* amorphous Ga-Zn-O with Ga:Zn = 1:5, O atom (bonded to 4 Zn; 2.77 Å from the defect) at an O vacancy holding one H (charge +1; as H on metal; the missing O was bonded to 1 Ga and 2 Zn; nearest metals Ga at 1.9 Å, Zn at 2.0 Å, Zn at 2.6 Å, Zn at 2.8 Å and Zn at 2.9 Å): DFT (r2SCAN) (remark: not checked against measurements; a learned potential made the glass; includes a lasting rearrangement of the glass; without the cell's charged background, about 0.2 eV higher per unit of positive charge; with the core hole its sign may differ) initial-state O 1s binding-energy shift (relative to its element's mean in the defect-free film) -0.17 eV, initial-state O 1s binding-energy shift (relative to the same atom without the defect) 0.08 eV
* amorphous In-Zn-O with In:Zn = 1:3, O atom (neighbours In at 2.11 Å (which has 5 O), In at 2.16 Å (6 O), In at 2.23 Å (6 O), Zn at 2.26 Å (4 O), Zn at 2.34 Å (5 O); 2.33 Å from the defect) at interstitial H (charge -1; as H on metal; nearest metals Zn at 1.7 Å, Zn at 1.7 Å, In at 2.6 Å, Zn at 2.8 Å and Zn at 3.0 Å): DFT (r2SCAN) (remark: not checked against measurements; a learned potential made the glass; usually not the lowest form at this charge; includes a lasting rearrangement of the glass; without the cell's charged background, about 0.2 eV higher per unit of positive charge; with the core hole its sign may differ) initial-state O 1s binding-energy shift (relative to its element's mean in the defect-free film) -0.35 eV, initial-state O 1s binding-energy shift (relative to the same atom without the defect) -0.31 eV
* amorphous Ga-Zn oxide (Ga:Zn = 2:1), O atom (neighbours Ga at 1.81 Å (which has 4 O), Ga at 1.85 Å (4 O), Zn at 1.93 Å (4 O)), defect-free, quenched sample 1: DFT (r2SCAN) (remark: not checked against measurements; a learned potential made the glass) initial-state O 1s binding-energy shift (relative to its element's mean in the defect-free film) 0.12 eV
* amorphous InGaZnO4 quenched at 3 K/ps, O atom (bonded to 3 In and 1 Ga; 3.13 Å from the defect) at an O vacancy holding two H (charge +2; as one H on metal and a hydroxyl; the missing O was bonded to 2 In and 1 Zn; nearest metals In at 2.1 Å, Zn at 2.1 Å, In at 2.2 Å, Ga at 2.9 Å and Zn at 3.4 Å): DFT (r2SCAN) (remark: not checked against measurements; a learned potential made the glass; without the cell's charged background, about 0.2 eV higher per unit of positive charge; with the core hole its sign may differ) initial-state O 1s binding-energy shift (relative to its element's mean in the defect-free film) 0.49 eV, initial-state O 1s binding-energy shift (relative to the same atom without the defect) 0.24 eV
* a-InGaZnO (In:Ga:Zn = 3:1:1), O atom (bonded to 3 In and 1 Zn; 3.93 Å from the defect) at interstitial H (charge -1; as a hydroxyl; nearest metals In at 2.5 Å, Zn at 2.7 Å, In at 2.7 Å, In at 2.8 Å and Zn at 3.1 Å): DFT (r2SCAN) (remark: not checked against measurements; a learned potential made the glass; it may ionize in a larger cell; metals trap two of the electrons, and in HSE06 such forms are almost never as stable as charge +1; without the cell's charged background, about 0.2 eV higher per unit of positive charge; with the core hole its sign may differ) initial-state O 1s binding-energy shift (relative to its element's mean in the defect-free film) -0.10 eV, initial-state O 1s binding-energy shift (relative to the same atom without the defect) 0.10 eV
* a-InGaZnO (In:Ga:Zn = 1:3:2), O atom (bonded to 2 Ga; 2.95 Å from the defect) at interstitial H (charge -1; as H on metal; nearest metals Ga at 1.5 Å, Zn at 2.6 Å, Ga at 3.0 Å, Ga at 3.0 Å and Ga at 3.1 Å): DFT (r2SCAN) (remark: not checked against measurements; a learned potential made the glass; usually not the lowest form at this charge; without the cell's charged background, about 0.2 eV higher per unit of positive charge; with the core hole its sign may differ) initial-state O 1s binding-energy shift (relative to its element's mean in the defect-free film) -0.81 eV, initial-state O 1s binding-energy shift (relative to the same atom without the defect) -0.01 eV
* a-InGaZnO (In:Ga:Zn = 4:1:1), O atom (bonded to 2 In and 1 Ga; 3.95 Å from the defect) at an O vacancy holding one H (charge -1; as H on metal; the missing O was bonded to 3 In and 1 Ga; nearest metals In at 1.6 Å, In at 1.7 Å, In at 2.5 Å, In at 3.3 Å and In at 3.4 Å): DFT (r2SCAN) (remark: not checked against measurements; a learned potential made the glass; it may ionize in a larger cell; metals trap two of the electrons, and in HSE06 such forms are almost never as stable as charge +1; without the cell's charged background, about 0.2 eV higher per unit of positive charge; with the core hole its sign may differ) initial-state O 1s binding-energy shift (relative to its element's mean in the defect-free film) -0.33 eV, initial-state O 1s binding-energy shift (relative to the same atom without the defect) -0.56 eV
* amorphous Ga-Zn oxide (Ga:Zn = 1:2), O atom (bonded to 4 Zn; 3.82 Å from the defect) at an O vacancy holding two H (charge +2; as one H on metal and a hydroxyl; the missing O was bonded to 2 Ga and 1 Zn; nearest metals Ga at 1.8 Å, Ga at 1.9 Å, Zn at 2.3 Å, Zn at 2.7 Å and Zn at 3.6 Å): DFT (r2SCAN) (remark: not checked against measurements; a learned potential made the glass; without the cell's charged background, about 0.2 eV higher per unit of positive charge; with the core hole its sign may differ) initial-state O 1s binding-energy shift (relative to its element's mean in the defect-free film) 0.25 eV, initial-state O 1s binding-energy shift (relative to the same atom without the defect) 0.31 eV